First-principles data

When the reaction N2O* → N2* + O* on Ir(111) precovered with 1.9 (EtCp) per nm² (1.61 nm² cell) is calculated with RPBE//rev-vdW-DF2 (remark: no saddle was found on the path), the height of the proposed path's energy maximum above the individually adsorbed products is 1.90 eV and the highest energy on the proposed pathway, relative to the vapor-phase reactant is 0.33 eV.

When the point defect Pdᵢ in Bi₃SbTe₆ in R3̄m (an ordered alloy, in the growth that favours it most, with chemical potentials relative to the elements of -0.87 eV for Pd) is calculated with r2SCAN+rVV10 with HSE06 band edges (remark: a lower state may be missing; not checked against measurements), the formation energy at the VBM for charge state 0 is 1.11 eV and the formation energy with the Fermi level at midgap is 1.11 eV.